Computed values

[HSE06@PBE] AlGaP2 in P3m1, (11-20) surface, 7.8 Å film: ionization energy = 6.14 eV
[AM05] Hf4ZrN5 in R-3m, neutral C interstitial, 30-atom cell: density of states within about 0.4 eV of the Fermi level = 0.275 states/eV per atom
[WC] SiGe in #8, neutral missing germanium atom (site 5 of 6), 36-atom cell, Ge-rich (remark: doubtful: it includes the strain energy of another functional's geometry): formation energy = 2.98 eV
[MACE-MPA-0 (machine-learned potential)] Al4SiO8 in C2/m: shear modulus (Hill average) = 107.3 GPa, Young's modulus (Hill average) = 270.2 GPa, Poisson's ratio (Hill average) = 0.259, longitudinal speed of sound in a polycrystal = 9.794 km/s, transverse speed of sound in a polycrystal = 5.584 km/s, elastic Debye temperature = 863.4 K
[LAK] VSiC2 in P3m1, neutral Si-on-C antisite (next to 4 V), 32-atom cell (remark: doubtful: the average over energy may be far from the value at the Fermi level itself, and can even change the other way): density of states within about 0.4 eV of the Fermi level = 0.351 states/eV per atom
[GGA-PBE] AuK₂RbO in #123: computed band gap = 0.24 eV
[PBE+D3(BJ)] Sn₂S₃Te in #156, iodine-on-tellurium substitution, 1 in 4: lattice constant a = 3.765 Å, lattice constant c = 12.16 Å, mean distance from the doped site to its 3 nearest neighbours = 3.119 Å, change in volume per atom = 1.456 %
[PBE+D3(BJ)] gamma-GaSe in #160: lattice constant a = 3.779 Å, lattice constant c = 23.80 Å, density = 5.032 g/cm³, mean distance to the nearest neighbour = 2.467 Å, mean spacing of the layers = 7.934 Å; vs expt.: a = 3.74, c = 23.86 Å (hexagonal, c = 23.86 polytype); GaSe (phase not stated): density 5040 kg/m³